Simulation summary

* Zr3S3Se2Te (P3m1): TM average DOS within approximately ±0.4 eV of the Fermi level 0.253 states/eV per atom
* LaNi2In (Pmma), substitutional Pb on the In site, site fraction 1/8: HSE06 average DOS within approximately ±0.4 eV of the Fermi level 0.424 states/eV per atom
* Hf3Te (P1): PBEsol average DOS within approximately ±0.4 eV of the Fermi level 0.674 states/eV per atom
* HfZrTa2Se8 (Cm), substitutional W on the Ta site (site 2 of 2), site fraction 1/4: r2SCAN+rVV10 average DOS within approximately ±0.4 eV of the Fermi level 0.339 states/eV per atom
* Cu10Hg4AlGa (Cmmm): HISS average DOS within approximately ±0.4 eV of the Fermi level 0.191 states/eV per atom
* Hf3Ta2S2Se8 (P1), substitutional Br on the Se site (site 1 of 8), site fraction 1/16: HISS average DOS within approximately ±0.4 eV of the Fermi level 0.127 states/eV per atom
* SnGe2 (Cm), Sb substituting for Ge (site 6 of 8), 1 in 24: HSE03 average DOS within approximately ±0.4 eV of the Fermi level 0.161 states/eV per atom
* Hf7C3 (R-3m), Y substituting for Hf (site 4 of 4), 1 in 28: MS0 average DOS within approximately ±0.4 eV of the Fermi level 0.558 states/eV per atom
* Sc3RuCo2Ga3 (P31m): PBEsol average DOS within approximately ±0.4 eV of the Fermi level 0.808 states/eV per atom, DOS spin polarization near EF -2.23 %, largest atomic spin magnetic moment 0.181 Bohr magnetons
* PtCuAl (P-3m1): HSE06 average DOS within approximately ±0.4 eV of the Fermi level 0.277 states/eV per atom
* In2GaP2As (P-3m1), substitutional Se on the As site, site fraction 1/4: PBEsol average DOS within approximately ±0.4 eV of the Fermi level 0.427 states/eV per atom
* RhSi2 (C2/m), substitutional Pd on the Rh site (site 2 of 2), site fraction 1/12: PBEsol (remark: doubtful) average DOS within approximately ±0.4 eV of the Fermi level 0.249 states/eV per atom
* ZrCoGe (Cmc21): HSE06 (remark: doubtful: the cell isn't fully relaxed) average DOS within approximately ±0.4 eV of the Fermi level 0.633 states/eV per atom
* Zr4C3O (Cmmm): PBEsol average DOS within approximately ±0.4 eV of the Fermi level 0.259 states/eV per atom, Hill shear modulus 164.0 GPa, modulus of elasticity (Hill average) 398.4 GPa, Hill-averaged Poisson ratio 0.215, polycrystalline longitudinal elastic wave velocity vl 8.077 km s⁻¹, transverse wave speed cT in a polycrystalline solid 4.869 km s⁻¹
* Pt5Ag (P4/mmm), neutral Pt vacancy (site 1 of 3), supercell of 24 atoms: MS0 average DOS within approximately ±0.4 eV of the Fermi level 1.046 states/eV per atom
* ZrPd2P2 (P-3m1), neutral interstitial C, supercell of 30 atoms: PBEsol average DOS within approximately ±0.4 eV of the Fermi level 0.516 states/eV per atom
* Ba2Pt5Ga4 (Fmmm), neutral Ba vacancy, supercell of 33 atoms: PBEsol average DOS within approximately ±0.4 eV of the Fermi level 0.350 states/eV per atom
* BaAu2In (R-3m), substitutional La on the Ba site, site fraction 1/8: PBEsol average DOS within approximately ±0.4 eV of the Fermi level 0.572 states/eV per atom
* rock-salt HgTe (Fm-3m): LDA average DOS within approximately ±0.4 eV of the Fermi level 0.510 states/eV per atom
* Co2FeAl (Fm-3m), W substituting for Co, 1 in 16: HSE06 average DOS within approximately ±0.4 eV of the Fermi level 0.249 states/eV per atom, DOS spin polarization near EF 3.05 %, total spin moment per cell 42.96 Bohr magnetons, largest atomic spin magnetic moment 3.243 Bohr magnetons
* Nb8Ir (Fmmm): PBEsol average DOS within approximately ±0.4 eV of the Fermi level 0.833 states/eV per atom
* SrAuIn (Pnma): HSE06 average DOS within approximately ±0.4 eV of the Fermi level 0.395 states/eV per atom
* Hf5Sn3 (P63/mcm), neutral Sn interstitial, supercell of 32 atoms: HSEsol average DOS within approximately ±0.4 eV of the Fermi level 0.370 states/eV per atom
* AgAu3Cu2Sn2 (Pm), neutral Au-on-Cu antisite defect (next to 2 Ag, 3 Au, 2 Cu and 3 Sn), supercell of 32 atoms: r2SCAN+D3(BJ) average DOS within approximately ±0.4 eV of the Fermi level 0.315 states/eV per atom
* Hf3ZrTaS10 (P3m1): LDA average DOS within approximately ±0.4 eV of the Fermi level 0.186 states/eV per atom
* CaNi2RuO6 (R3), substitutional Os on the Ru site, site fraction 1/4: r2SCAN (remark: doubtful) average DOS within approximately ±0.4 eV of the Fermi level 0.246 states/eV per atom, DOS spin polarization near EF 69.22 %, total spin moment per cell 24 Bohr magnetons, largest atomic spin magnetic moment 1.704 Bohr magnetons
* HfNb2Al2 (P4/mbm): HISS average DOS within approximately ±0.4 eV of the Fermi level 0.462 states/eV per atom
* Ti5Sn3 (P63/mcm): HSE06 average DOS within approximately ±0.4 eV of the Fermi level 0.513 states/eV per atom
* rock-salt InP (Fm-3m), Ir substituting for In, 25% Ir: rSCAN average DOS within approximately ±0.4 eV of the Fermi level 0.349 states/eV per atom
* Ca3Ga2Ge2 (Immm): r2SCAN+SOC average DOS within approximately ±0.4 eV of the Fermi level 0.252 states/eV per atom
* LaNiO3 (R-3c): HSE06 average DOS within approximately ±0.4 eV of the Fermi level 0.087 states/eV per atom, DOS spin polarization near EF 100 %, largest atomic spin magnetic moment 1.203 Bohr magnetons
* CuBi4Te7 (P-3m1), Sn substituting for Bi (site 2 of 2), 1 in 12: r2SCAN+D3(BJ) average DOS within approximately ±0.4 eV of the Fermi level 0.464 states/eV per atom